DFT results

Ti3SnC (Cmcm)
functional: r2SCAN
density: 5.91 g/cm³
energy above competing phases: -28 meV/atom
cohesive energy: 5.69 eV/atom
states at Fermi level: 0.54 per eV per atom

ordered Mg0.5Cd0.25Zn0.25Se (I-42m)
functional: r2SCAN+rVV10
volume: 26 Å³ per atom

SnP2O6 (Pbca), S on P's site
functional: the study of a defect in HSE06 (in r2SCAN+rVV10's lattice)
defect's donor level by HSE06, below the conduction-band bottom: 3.18 eV
defect's acceptor level by HSE06, above the valence-band top: 1.70 eV
defect's deepest level by HSE06, from the nearer band edge: 1.70 eV

β-Li2SnO3, (001) surface plane
functional: r2SCAN
semilocal electron affinity: 0.91 eV
semilocal ionisation energy: 5.11 eV

orthorhombic CaCl2 (Pnnm)
functional: HSE06
computed band gap: 7.0 eV
experiment: band gap = 10.5 eV (single crystal, XPS and quantum yield)

CeAu2Al2 (P4/nmm)
functional: r2SCAN
net moment: 0.0 μB per atom

Zr4BN3 (Cmmm), (010) surface plane
functional: r2SCAN
surface energy: 1.6 J/m²

AsS2 (C2)
functional: r2SCAN+rVV10
density: 3.28 g/cm³
energy above competing phases: 16 meV/atom
cohesive energy: 3.20 eV/atom